Formula; System; Method; Remark; Infrared intensity I⊥ (per cell, field perpendicular to the surface plane) [km/mol]
α-cristobalite SiO₂(101) surface with 4.9 single silanol groups per nm²; "band of the O-H stretch of OH bonded to Si (the higher in wavenumber of 2 such; one mode per cell) at the reacting site after the step Zn-O-H* + HfCl4 → Zn-O-HfCl3* + HCl (earlier: ZnMe2 binds at O-H and loses Me as CH4, then H2O replaces the grafted group's Me with OH, releasing CH4), 1.6 nm² surface cell"; DFT (PBEsol); "not checked against measurements; the product may have lower forms"; 45
β-Si3N4(0001) with 6.0 NH2 and 6.0 NH per nm²; "band of the wag of NH2 bonded to Mo (mixed with the torsion of NH2 bonded to Mo; one mode per cell) at the reacting site after the step N-MoF5* + NH3 → N-MoF4(NH2)* + HF (earlier: MoF6 binds at N-H and loses F as HF; one surface proton had also moved), 1.5 nm² cell"; rev-vdW-DF2; "not checked against measurements; the product may have lower forms"; 0.6